{"compound": "Co3Ni3PdZn", "space_group": "P4mm", "method": "AM05", "net magnetization [μ_B/atom]": 0.86}
{"compound": "RbFeZr2O6", "space_group": "Amm2, no. 38", "method": "HSE06", "remark": "not the ground state", "net magnetization [μ_B/atom]": 0.50}
{"compound": "MoCrSe6", "space_group": "Fm-3m, no. 225", "method": "PBE", "net magnetization [μ_B/atom]": 0.20}
{"compound": "MnS", "space_group": "Fm-3m, no. 225", "method": "r2SCAN", "remark": "not the ground state", "net magnetization [μ_B/atom]": 2.34}
{"compound": "MgY2Fe2", "space_group": "P4/mbm, no. 127", "method": "PBE", "net magnetization [μ_B/atom]": 0.66}
{"compound": "Mo3VS7Se", "space_group": "P3m1, no. 156", "method": "r2SCAN", "net magnetization [μ_B/atom]": 0.08}
{"compound": "SrSm", "space_group": "R-3m, no. 166", "method": "PBE", "net magnetization [μ_B/atom]": 3.28}
{"compound": "Rb2KCo2O4", "space_group": "Fdd2, no. 43", "method": "PBE+U", "net magnetization [μ_B/atom]": 0.11}